Computed values

We ran DD-PBE0 on HSE06 geometries on a nearest-neighbor V(Si)–V(Si) pair in c-silicon (charge -1, spin 1/2, about Cs symmetry, nucleus: Si with 3 Si at 2.36 to 2.40 Å, 3.58 Å from the atom with the most spin, mean of 2 alike) (remark: the ground state is unsure; may not be the lowest state of this charge; may be spin-contaminated; not the lowest state that a search found; the isotropic part lacks core polarization) and found that its ²⁹Si Fermi contact term is -319 MHz and its axial spin-dipolar term b of the ²⁹Si A-tensor (A∥ = a_iso + 2b) is -17.0 MHz.